Calculations on cubic Rb4H3I (Pm-3m) with LDA yield a hole mass (harmonic mean over directions) of 1.388 m_e, a shear modulus (Hill average) of 7.78 GPa, a Young's modulus (Hill average) of 19.79 GPa, a highest zone-centre vibration of the computed cell of 398.6 cm⁻¹, a Poisson's ratio (Hill average) of 0.271 and a longitudinal speed of sound in a polycrystal of 2.945 km/s. With PBEsol, we obtain for tetragonal Rb2Na2STe (P4mm) (remark: doubtful) a hole mass (harmonic mean over directions) of 1.051 m_e. Calculations on tetragonal RbClF (I4/mmm) with PBEsol+D3(BJ) yield a hole mass (harmonic mean over directions) of 3.136 m_e, a shear modulus (Hill average) of 12.69 GPa, a Young's modulus (Hill average) of 33.34 GPa, an elastic constant C11 of 44.41 GPa and an elastic constant C12 of 25.52 GPa. Calculations on rhombohedral GeSi6C7 (R3m) with GFN1-xTB (tight binding) yield a hole mass (harmonic mean over directions) of 0.923 m_e. Calculations on In3Al2P3As2 (R3m) with PBEsol yield a hole mass (harmonic mean over directions) of 0.168 m_e. Calculations on monoclinic Rb2NaInICl3 (Pm) with r²SCAN (remark: doubtful) yield a hole mass (harmonic mean over directions) of 2.662 m_e. With HSE06, we obtain for ScInCaSe3 (Cmcm) (remark: doubtful) a hole mass (harmonic mean over directions) of 0.957 m_e. Calculations on Al2AsSb (R3m) with MVS yield a hole mass (harmonic mean over directions) of 0.273 m_e. Calculations on orthorhombic ordered ZnCl1.5Br0.5 (Pmm2) with LDA (remark: doubtful) yield a hole mass (harmonic mean over directions) of 1.253 m_e. Calculations on rhombohedral Ge4SF6 (R3) with rVV10 yield a hole mass (harmonic mean over directions) of 1.241 m_e, a shear modulus (Hill average) of 8.12 GPa, a Young's modulus (Hill average) of 21.56 GPa, an elastic constant C11 of 32.94 GPa and an elastic constant C12 of 16.65 GPa. Calculations on monoclinic SnPtS2Se2 (C2/m) with r2SCAN+rVV10 yield a hole mass (harmonic mean over directions) of 0.405 m_e. Calculations on rhombohedral MgSc2Te4 (R-3m) with BEEF-vdW yield a hole mass (harmonic mean over directions) of 0.385 m_e, a shear modulus (Hill average) of 12.90 GPa, a Young's modulus (Hill average) of 31.11 GPa, an elastic constant C11 of 65.72 GPa and an elastic constant C12 of 14.24 GPa. Calculations on monoclinic Tl2SnPbS3 (Cm) with r2SCAN+rVV10+SOC (remark: doubtful: the gap is so narrow that the bands may be inverted) yield a hole mass (harmonic mean over directions) of 0.190 m_e. With PBEsol, we obtain for rhombohedral Sr2AuO2I (R-3m) (remark: doubtful) a hole mass (harmonic mean over directions) of 6.011 m_e. Calculations on rhombohedral Al7P6As (R3m) with rev-vdW-DF2 yield a hole mass (harmonic mean over directions) of 0.455 m_e. With r2SCAN+rVV10, we obtain for tetragonal In2GeF4 (I4/mmm) a hole mass (harmonic mean over directions) of 1.782 m_e, a shear modulus (Hill average) of 18.93 GPa, a Young's modulus (Hill average) of 48.97 GPa, an elastic constant C11 of 68.89 GPa and an elastic constant C12 of 49.50 GPa. With SCAN+rVV10, we obtain for rhombohedral Pb3CdS2Se2 (R3m) a hole mass (harmonic mean over directions) of 0.289 m_e. Calculations on rhombohedral NaYIn2Cl6 (R3) with r2SCAN+SOC (remark: doubtful) yield a hole mass (harmonic mean over directions) of 2.085 m_e. With HSE06, we obtain for monoclinic ordered Sn0.25Si0.625Ge0.125 (Pm) a hole mass (harmonic mean over directions) of 0.182 m_e, a shear modulus (Hill average) of 52.31 GPa, a Young's modulus (Hill average) of 127.8 GPa, a highest zone-centre vibration of the computed cell of 481.9 cm⁻¹, an energy of mixing from SnGe3 and SnSi3 in the Pmn21 structure of 5.532 meV/atom and a Poisson's ratio (Hill average) of 0.222. With r2SCAN+D3(BJ)-ATM, we obtain for orthorhombic CsRbHgGeSe4 (I222) a hole mass (harmonic mean over directions) of 0.689 m_e and a highest zone-centre vibration of the computed cell of 269.2 cm⁻¹. Calculations on tetragonal RbCsSe (P4/nmm) with PBEsol (remark: doubtful) yield a hole mass (harmonic mean over directions) of 1.720 m_e. With PBEsol+D3(BJ), we obtain for In2Ga2Te5S (Cm) (remark: doubtful: the gap is so narrow that the bands may be inverted) a hole mass (harmonic mean over directions) of 0.525 m_e. Calculations on Pb3Zn3Se5Te (P3m1) with r²SCAN yield a hole mass (harmonic mean over directions) of 0.373 m_e. With WC, we obtain for NaZnCdGaO4 (I-4) (remark: doubtful: it relaxed to a cell whose proportions differ from the given one's by over 8%) a hole mass (harmonic mean over directions) of 0.563 m_e, a shear modulus (Hill average) of 26.69 GPa, a Young's modulus (Hill average) of 72.47 GPa, a highest zone-centre vibration of the computed cell of 623.9 cm⁻¹, an energy of mixing from NaCd2GaO4 and NaZn2GaO4 in the I-42m structure of -5.98 meV/atom and a Poisson's ratio (Hill average) of 0.358. Calculations on tetragonal ordered Mo0.25W0.75O3 (P4) with PBEsol (remark: doubtful) yield a hole mass (harmonic mean over directions) of 1.794 m_e. Calculations on cubic gallium vanadate (GaVO4) (Fd-3m) with AM05 yield a hole mass (harmonic mean over directions) of 1.870 m_e. Calculations on rhombohedral Cs3PS3 (R3m) with TM yield a hole mass (harmonic mean over directions) of 2.125 m_e. Calculations on trigonal K2NaTa3O9 (P-3m1) with r2SCAN+D3(BJ)-ATM (remark: doubtful) yield a hole mass (harmonic mean over directions) of 1.511 m_e. Calculations on hexagonal SrMgOTe (P63mc) with r²SCAN yield a hole mass (harmonic mean over directions) of 0.503 m_e. Calculations on monoclinic Pb2Cd2S3Te (Cm) with LDA (remark: doubtful: it relaxed to a cell whose proportions differ from the given one's by over 8%) yield a hole mass (harmonic mean over directions) of 0.452 m_e, a shear modulus (Hill average) of 24.23 GPa, a Young's modulus (Hill average) of 63.90 GPa, a Poisson's ratio (Hill average) of 0.318 and a longitudinal speed of sound in a polycrystal of 3.482 km/s. With rev-vdW-DF2, we obtain for trigonal Ca2SCl2 (P-3m1) a hole mass (harmonic mean over directions) of 0.978 m_e, a shear modulus (Hill average) of 15.74 GPa, a Young's modulus (Hill average) of 39.44 GPa, an elastic constant C11 of 68.52 GPa and an elastic constant C12 of 19.89 GPa. With PBEsol+U, we obtain for Cd2GeSiN4 (I-4) a hole mass (harmonic mean over directions) of 1.063 m_e.